First-principles data

When Rh6MnTi5 (space group P2/m) is calculated with r²SCAN, the field gradient Vzz (Mn) is -0.85 ×10²¹ V/m², the field gradient's asymmetry (Mn) is 0.00, the quadrupole coupling size (Mn) is 6.82 MHz and the highest NQR line (Mn) is 2.05 MHz.

We ran r²SCAN on AlMgCu2S4 (space group I-42m) and found that its quadrupole coupling size (Mg) is 1.93 MHz, its highest NQR line (Mg) is 0.580 MHz, its field gradient Vzz (Al) is -0.49 ×10²¹ V/m², its field gradient's asymmetry (Al) is 0.00, its quadrupole coupling size (Al) is 1.74 MHz and its highest NQR line (Al) is 0.522 MHz.

We ran r²SCAN on Cr4InMnS8 (space group F-43m) and found that its band centre from the Fermi level (filled shells, Cr 3d) is -3.39 eV, its electrons per atom (filled shells, S 3p) is 4.8 and its band centre from the Fermi level (filled shells, S 3p) is -4.51 eV.

We ran r2SCAN shifted to the HSE06 gap on Gd2Si4CN6 (space group P21/c) and found that its refractive index at 589 nm (along b) is 2.29, its refractive index at 589 nm (at 41° from a) is 2.31 and its refractive index at 589 nm (at 11° from c) is 2.32.